L12 Fe3Al
functional: HSE
theoretical band gap: 0.00 eV
observed: Fe3Al (Fm-3m): band gap 0 eV (metallic, no gap)

Be4CdTe5(100) surface (I-4m2), film thickness 6.1 Å
functional: HSE
theoretical band gap: 1.28 eV

In3GaSb2Bi2 (C2)
functional: r²SCAN
energy of formation: -0.15 eV per atom

Hf3Ti3Ge2Si (P-62m)
functional: vdW-DF3-opt2
remark: doubtful: it includes the strain energy of another functional's geometry
energy of formation: -0.75 eV per atom

Mg3Ag12Al (P4/mmm), neutral antisite Al on the Mg sublattice (site 2 of 2), supercell of 32 atoms
functional: r²SCAN
mean outward shift of the defect site's first shell of neighbours: -0.028 Å
largest shift of a host atom: 0.079 Å

InSbS3 (C2/m), two-dimensional (2D) nanosheet, 1L
functional: r2SCAN+D3(BJ)-ATM
cleavage energy: 0.23 J/m²

CuInSiTe4 (I-4), Zn-on-In substitution, sublattice concentration 1/5
functional: r²SCAN
theoretical widest gap near the Fermi level: 1.332 eV
theoretical gap between filled and empty levels: 0.000 eV

Pt2Au2Cu3 (P-1), neutral antisite Pt on the Au sublattice, supercell size: 28 atoms, reference: pure elements
functional: PET-OMAD-S (machine-learned potential)
defect formation energy: -0.12 eV

NaHS(11-20) surface (R3m), film thickness 6.6 Å
functional: HSE
ionization potential: 6.04 eV

WRh3(10-11) surface (P6_3/mmc), film thickness 6.4 Å
functional: GGA-PBEsol
density of states within about 0.2 eV of the Fermi level: 1.158 states/eV per atom

3R-MoS2, Rh-on-Mo substitution, with 5% rhodium
functional: rVV10
net spin moment of the cell: 3 μB
largest spin moment on one atom: 0.599 μB

Cs2Rb2HgBi2 (R-3m), (11-20) surface, 15.9 Å film
functional: r²SCAN
ionization potential: 2.76 eV

B3N2As (R32), O-on-N substitution (site 2 of 2), with 6.25% oxygen
functional: HSE06+D3(BJ)
theoretical widest gap near the Fermi level: 1.642 eV
theoretical gap between filled and empty levels: 0.000 eV

SiP, Al-on-Si substitution in a sheet, sublattice concentration 1/32
functional: LDA
remark: doubtful
net spin moment of the cell: 0.423 μB
largest spin moment on one atom: 0.024 μB

Mg2GaHg5Te8 (I-42m), far pair
functional: LDA
remark: doubtful: it includes the strain energy of another functional's geometry
interaction energy of the pair (negative for attraction): 0.288 eV

Ti2TaNbO8(001) surface (Immm), film thickness 10.1 Å
functional: GGA-PBEsol
work function: 4.20 eV